Simulation summary

Compound & Space group & Theory & Atomic volume [Å³ per atom] \\
\hline
LiGeP & R3m & PET-OMat-S (machine-learned potential) & 18.8 \\